Calculated properties

With r²SCAN, we obtain for Cd2MgTe4Zn in R3m a unit cell dimension a of 4.537 Å, a c-axis lattice parameter of 44.65 Å, a ρ of 5.163 g/cc and an average nearest-neighbor distance of 2.753 Å.

With r²SCAN, we obtain for Ag2Cu3Ni in P-3m1 a unit cell dimension a of 2.691 Å, a c-axis lattice parameter of 12.77 Å, a ρ of 9.641 g/cc and an average nearest-neighbor distance of 2.578 Å.

With r²SCAN, we obtain for InSn2 in I4/mmm a unit cell dimension a of 3.193 Å, a c-axis lattice parameter of 15.96 Å, a ρ of 7.188 g/cc and an average nearest-neighbor distance of 3.193 Å.

Calculations on Cd4SSe4Zn in R3m with r²SCAN yield a unit cell dimension a of 4.227 Å, a c-axis lattice parameter of 52.11 Å, a ρ of 5.331 g/cc and an average nearest-neighbor distance of 2.560 Å.

Calculations on Ti3Ir2NiAl3 in P-62m (+4.5% biaxial strain in the (0001) plane) with r²SCAN yield a unit cell dimension a of 7.431 Å, a c-axis lattice parameter of 2.916 Å, a ρ of 7.949 g/cc, an average nearest-neighbor distance of 2.602 Å, a minimum first-shell distance around Al of 2.463 Å and a longest Al–X distance (X = first-shell neighbor) of 2.463 Å.

With r²SCAN, we obtain for GeO7Sc2Si in Cm (-0.75% biaxial strain in the (001) plane) a unit cell dimension a of 6.478 Å, a b-axis length of 8.534 Å, a c-axis lattice parameter of 4.839 Å, a ρ of 3.845 g/cc, an average nearest-neighbor distance of 1.744 Å and a minimum first-shell distance around Ge of 1.735 Å.

With r²SCAN, we obtain for C3SiTiW in P3m1 a unit cell dimension a of 3.177 Å, a c-axis lattice parameter of 8.301 Å, a ρ of 6.769 g/cc and an average nearest-neighbor distance of 1.949 Å.

Calculations on AsBi2PSc4 in P2/m (at 0.5 GPa) with r²SCAN yield a unit cell dimension a of 6.877 Å, a b-axis length of 3.967 Å, a c-axis lattice parameter of 7.108 Å, a ρ of 6.365 g/cc, an average nearest-neighbor distance of 2.774 Å and a minimum first-shell distance around Sc of 2.699 Å.